Simulation summary

Pb₂Hf₇O₁₆ [R3̄] was studied in SevenNet-0 (machine-learned potential), where its lowest zone-centre optic mode frequency (negative when imaginary) equals 51.62 cm-1.
Mo4Ag [I4/m] was studied in EAM (force field), where its lowest zone-centre optic mode frequency (negative when imaginary) equals 148.1 cm-1.
Within DFT (r2SCAN), Hf₈Mo [I4/mmm] is found to have a lowest zone-centre optic mode frequency (negative when imaginary) of -54.96 cm-1.
Within PET-OMat-S (machine-learned potential), Y₂PdMn₃Sn₄ [P4̄m2] is found to have a lowest zone-centre optic mode frequency (negative when imaginary) of 25.74 cm-1.
Within PET-OMAD-S (machine-learned potential), Sn2Pb3Se2Te3 [Imm2] is found to have a lowest zone-centre optic mode frequency (negative when imaginary) of -65.52 cm-1.
Within MACE-MPA-0 (machine-learned potential), Rh₄NiSi₂ [R3̄m] is found to have a lowest zone-centre optic mode frequency (negative when imaginary) of 138.2 cm-1.
Zr₂WC₂ [P4/mbm] was studied in hybrid DFT (HSE06), where its lowest zone-centre optic mode frequency (negative when imaginary) equals 116.5 cm-1.
Fe₂NiAl₃ [P4/mmm] was studied in PET-OMat-S (machine-learned potential), where its lowest zone-centre optic mode frequency (negative when imaginary) equals 162.3 cm-1.
Mg₄PdRh [Cmmm] was studied in PET-OMat-S (machine-learned potential), where its lowest zone-centre optic mode frequency (negative when imaginary) equals 108.2 cm-1.
Y3P2 [R-3m] was studied in DFT-PBEsol, where its lowest zone-centre optic mode frequency (negative when imaginary) equals 86.94 cm-1.
Within DFT-PBEsol, CaPuO4 [R-3m] is found to have a lowest zone-centre optic mode frequency (negative when imaginary) of 166.8 cm-1.
C10H24Cu2N4O8 [P-1] (at 2 GPa) was studied in PET-OMat-S+D3(BJ) (machine-learned potential) (remark: not the ground state), where its lowest zone-centre optic mode frequency (negative when imaginary) equals 27.79 cm-1.
La₂Sb₂Te₃ [R3̄m] was studied in rVV10, where its lowest zone-centre optic mode frequency (negative when imaginary) equals 20.78 cm-1.
Within EAM (force field), Mo₃Pd₅ [Pmm2] is found to have a lowest zone-centre optic mode frequency (negative when imaginary) of 61.24 cm-1.
CaAuBi [P4/nmm] was studied in DFT-PBEsol, where its lowest zone-centre optic mode frequency (negative when imaginary) equals 27.55 cm-1.
Cd₃HgZn₄S₈ [R3m] was studied in Stillinger-Weber (force field), where its lowest zone-centre optic mode frequency (negative when imaginary) equals 28.57 cm-1.